Calculated properties

A calcium-for-aluminum substitution (Ca_Al) in alpha-aluminum oxide (R3̄c, no. 167) (M_tot = 1 μ_B at q = 0, M_tot = 0 μ_B at q = -1) was studied in HSE06 hybrid DFT (remark: such energies were too low in their lab check), where its vertical emission energy for radiative capture of an electron by the defect in charge state 0 equals 5.43 eV and its vertical photoionisation energy for hole release from charge state 0 equals 2.68 eV.
Within HISS, a silicon-for-hafnium substitution (Si_Hf) in monoclinic hafnia (P2₁/c, no. 14) (M_tot = 1 μ_B at q = +1, M_tot = 0 μ_B at q = 0) (remark: such values missed their lab check) is found to have a vertical emission energy for radiative capture of an electron by the defect in charge state +1 of 3.80 eV.
A lattice vacancy (V_Si) in silicon (M_tot = 0 μ_B at q = 0, M_tot = 1 μ_B at q = -1) was studied in DD-r²SCAN (remark: the spin is unsure; a lower electronic state was found; such values missed their lab check), where its vertical emission energy for radiative capture of an electron by the defect in charge state 0 equals 0.23 eV, its vertical defect-to-conduction-band transition energy, initial charge -1 equals 0.58 eV, its vertical luminescence energy for valence-band hole capture, initial defect charge -1 equals 0.57 eV and its vertical photoionisation energy for hole release from charge state 0 equals 0.92 eV.
A pair made of a scandium-for-gallium substitution and the gallium vacancy (Sc_Ga–V_Ga) in gallium(III) nitride (M_tot = 3 μ_B at q = 0, M_tot = 2 μ_B at q = -1) was studied in DD-r²SCAN (remark: the spin is unsure; such values missed their lab check), where its vertical emission energy for radiative capture of an electron by the defect in charge state 0 equals 1.46 eV, its vertical defect-to-conduction-band transition energy, initial charge -1 equals 2.66 eV, its vertical luminescence energy for valence-band hole capture, initial defect charge -1 equals 1.03 eV and its vertical photoionisation energy for hole release from charge state 0 equals 2.23 eV.
A pair made of interstitial hydrogen and interstitial oxygen (Hᵢ–Oᵢ) in β-silicon nitride (total spin moment of 1 μB in the -2 charge state and 0 μB in the -3 charge state, with a metastable structure in the -2 charge state) was studied in HISS (remark: one charge is never the lowest (negative U); the pair isn't bound at some charges; such values missed their lab check), where its vertical emission energy for radiative capture of an electron by the defect in charge state -2 equals 1.43 eV, its vertical defect-to-conduction-band transition energy, initial charge -3 equals 5.02 eV, its vertical luminescence energy for valence-band hole capture, initial defect charge -3 equals 1.61 eV and its vertical photoionisation energy for hole release from charge state -2 equals 5.19 eV.
Within HISS, Mg on Si's site next to a vacancy of C in 4H-SiC (P63mc) (on the hexagonal site of C and the quasi-cubic site of Si, net spin 0 μB at charge 0 and 1 μB at charge -1) (remark: such values missed their lab check) is found to have a vertical emission energy for radiative capture of an electron by the defect in charge state 0 of 0.61 eV, a vertical defect-to-conduction-band transition energy, initial charge -1 of 1.64 eV, a vertical luminescence energy for valence-band hole capture, initial defect charge -1 of 2.04 eV and a vertical photoionisation energy for hole release from charge state 0 of 3.07 eV.
Within HISS, a nickel-for-gallium substitution (Ni_Ga) in beta-gallium(III) oxide (Ga site surrounded by 6 O atoms averaging 2.00 Å away, m_tot(q = +1) = 0 μB, m_tot(q = 0) = 1 μB) (remark: such values missed their lab check) is found to have a vertical emission energy for radiative capture of an electron by the defect in charge state +1 of 2.99 eV and a vertical defect-to-conduction-band transition energy, initial charge 0 of 5.28 eV.
Within DD-r²SCAN, As on Si's site next to interstitial H in alpha-quartz SiO2 (P3221) (net spin 1 μB at charge -1 and 0 μB at charge -2, in a metastable form at charge -1) (remark: one charge is never the lowest (negative U); the pair isn't bound at some charges; such values missed their lab check) is found to have a vertical emission energy for radiative capture of an electron by the defect in charge state -1 of 0.14 eV, a vertical defect-to-conduction-band transition energy, initial charge -2 of 4.48 eV, a vertical luminescence energy for valence-band hole capture, initial defect charge -2 of 6.10 eV and a vertical photoionisation energy for hole release from charge state -1 of 10.44 eV.
Within r2SCAN meta-GGA, a sulfur-for-oxygen substitution (S_O) in monoclinic zirconium dioxide (O site with 3 Zr ligands, mean bond length 2.09 Å, net spin moment 0 μB when the charge is +6 and 1 μB when it is +5, metastable geometry at charge +5) (remark: it has rearranged away from the named sites; one charge is never the lowest (negative U); an unsure charge correction; the host also self-traps holes; such energies were too low in their lab check) is found to have a vertical luminescence energy for valence-band hole capture, initial defect charge +5 of 2.42 eV.
Within HSE06 hybrid DFT, a beryllium-for-indium substitution (Be_In) in bixbyite indium(III) oxide (In site surrounded by 6 O atoms averaging 2.19 Å away, m_tot(q = 0) = 1 μB, m_tot(q = -1) = 0 μB) (remark: the same atoms are lower as another defect; the host also self-traps holes; such energies were too low in their lab check) is found to have a vertical luminescence energy for valence-band hole capture, initial defect charge -1 of 0.24 eV and a vertical photoionisation energy for hole release from charge state 0 of 2.29 eV.
An oxygen divacancy (V_O–V_O) in zinc(II) oxide (M_tot = 1 μ_B at q = +3, M_tot = 0 μ_B at q = +2) was studied in r2SCAN meta-GGA (remark: one charge is never the lowest (negative U); the pair isn't bound at some charges; one charge would lose its carrier to a band; such energies were too low in their lab check), where its vertical emission energy for radiative capture of an electron by the defect in charge state +3 equals 0.80 eV and its vertical photoionisation energy for hole release from charge state +3 equals 0.46 eV.
Within HSE06 hybrid DFT, Ir on Ga's site in InGaZnO4 (P2/m) (with its cations ordered, net spin 0 μB at charge +2 and 1 μB at charge +1) (remark: such energies were too low in their lab check) is found to have a vertical emission energy for radiative capture of an electron by the defect in charge state +2 of 0.41 eV, a vertical defect-to-conduction-band transition energy, initial charge +1 of 2.83 eV, a vertical luminescence energy for valence-band hole capture, initial defect charge +1 of 0.19 eV and a vertical photoionisation energy for hole release from charge state +2 of 2.61 eV.